PBEsol ΔSCF on r2SCAN+rVV10 geometries gives an I atom (bonded to Hf; one of 3 alike) of intact adsorbed HfI4 on fluorinated (-111) face of monoclinic-phase HfO2 carrying 18.3 fluorine atoms per square nanometer (surface coverage 0.76 nm⁻²) (remark: its lab check passed, but had no case like this; the surface is metastable, as it has a lower form; at best metastable, as a reacted form is lower; a bond of the surface opens) a core-level I 3d5/2 binding energy (from the vacuum level of the adsorbate-free surface, calibrated to one measured line) of 625.18 eV.

rev-vdW-DF2 gives an ordered monolayer of the amine C12H27N (R-NH2 → RNH2*, R = dodecyl) on adsorbate-free Re(0001) surface (surface density 4.36 molecules per nm², 2 in each cell) (remark: this kind of calculation missed its lab check) a monolayer thickness (from the uncoated surface's top atom to the molecules', not counting H) of 14.0 Å.